Calculated properties

Within DFT (r2SCAN), the (10-1) surface of Mg3Ga8Se9S6 (P1) is found to have a surface energy of 0.50 J m⁻². orthorhombic ordered CdSe0.5S0.5 (Pmc2_1) was studied in DFT (r2SCAN), where its shear modulus of elasticity equals 16 GPa and its E equals 43 GPa. Within r²SCAN+rVV10, orthorhombic Ir3Ge2Te (Pnma) (remark: with spin-orbit coupling) is found to have a decomposition energy (negative if stable) of 159 meV atom⁻¹. monoclinic RbMoF4 (P2_1/c) was studied in DFT (r2SCAN), where its bulk modulus B_0 equals 30 GPa.